DFT results

| Crystal | Case | Method | Remark | Result |
|---|---|---|---|---|
| InMe3 adsorbed on bare NiSi(010), in the setting Pnma, whose b is the shortest axis | coverage 0.89 per nm², intact | r2SCAN+rVV10 | partly dissociated, with a bond stretched by over 18%; the thin slab distorts; the surface is metastable, as it has a lower form; at best metastable, as a reacted form is lower in r2SCAN+rVV10 | adsorbate charge state from Bader charge analysis (net charge, electron gain negative) -0.02 e; adsorbate-induced work function change -0.30 eV |
| CHF3 adsorbed on 4H-SiC(0001) with monolayer H termination of the top Si atoms | molecularly adsorbed at 1.02 per nm² | r2SCAN+rVV10 | - | adsorbate charge state from Bader charge analysis (net charge, electron gain negative) -0.02 e; shift in the local vacuum level above the surface upon adsorption 0.31 eV |
| H adatom on Ru(0001) already carrying 2.5 CN species/nm² | surface cell area 1.59 nm² | rev-vdW-DF2 | - | sum of net atomic Bader charges over the adsorbate -0.25 e; change in work function due to adsorption 0.01 eV; largest harmonic frequency of the adsorbed species 1113 cm^-1 |
| Al(C2H5)3 on the Al/Ni-terminated (110) surface of NiAl at an initial C2H5 coverage of 3.2 nm⁻² | surface cell area 0.94 nm² | rev-vdW-DF2 | - | sum of net atomic Bader charges over the adsorbate -0.18 e; change in work function due to adsorption -0.27 eV; largest harmonic frequency of the adsorbed species 3019 cm^-1 |
| Ni(111) with adsorbed CHCHCCHC | - | rev-vdW-DF2 | - | sum of net atomic Bader charges over the adsorbate -1.03 e; adsorbate-induced work function change, one adsorbate per 0.85 nm² -0.65 eV; largest harmonic frequency of the adsorbed species 2988 cm^-1 |
| Hf(NH)Cl* on Hf/N-terminated HfN(100) | - | rev-vdW-DF2 | - | sum of net atomic Bader charges over the adsorbate -0.61 e; adsorbate-induced work function change, one adsorbate per 1.03 nm² 0.48 eV; largest harmonic frequency of the adsorbed species 3445 cm^-1 |
| Hf(OEt)4 adsorbed on amorphous SiO2 with 2.1 OSiMe3 and 2.1 OH per nm² | molecularly adsorbed at 0.69 per nm² | r2SCAN+rVV10 | one small patch, and a learned potential made the glass; the surface is metastable, as it has a lower form | adsorbate charge state from Bader charge analysis (net charge, electron gain negative) 0.00 e; shift in the local vacuum level above the surface upon adsorption -0.02 eV |
| Mo(110) with adsorbed SiOH | - | rev-vdW-DF2 | - | sum of net atomic Bader charges over the adsorbate -0.26 e; adsorbate-induced work function change, one adsorbate per 1.12 nm² -0.07 eV; largest harmonic frequency of the adsorbed species 3701 cm^-1 |
| CH3CCCCH2* on Al/Rh-terminated RhAl(110) | - | rev-vdW-DF2 | - | sum of net atomic Bader charges over the adsorbate -1.02 e; adsorbate-induced work function change, one adsorbate per 1.01 nm² -0.64 eV; largest harmonic frequency of the adsorbed species 3105 cm^-1 |
| SiFI surface species on a NbSi2(10-12) slab with silicon termination | - | rev-vdW-DF2 | some starts fell apart, so it may be short-lived | sum of net atomic Bader charges over the adsorbate -0.26 e; adsorbate-induced work function change, one adsorbate per 1.53 nm² -0.08 eV; largest harmonic frequency of the adsorbed species 823 cm^-1 |
| W(CO)6/β-Si3N4(0001) with 6.0 OH and 6.0 NH per nm² | molecularly adsorbed at 0.67 per nm² | r2SCAN+rVV10 | the surface is metastable, as it has a lower form | adsorbate charge state from Bader charge analysis (net charge, electron gain negative) -0.01 e; shift in the local vacuum level above the surface upon adsorption -0.16 eV |
| CF2 on an amorphous HfO2 film surface with [OH] = 6.7 nm⁻² | molecularly adsorbed at 0.84 per nm² | r2SCAN+rVV10 | partly dissociated, with a bond stretched by over 18%; one small patch, and a learned potential made the glass; at best metastable, as a reacted form is lower in r2SCAN+rVV10; a bond of the surface opens | adsorbate charge state from Bader charge analysis (net charge, electron gain negative) -0.12 e; shift in the local vacuum level above the surface upon adsorption 0.34 eV |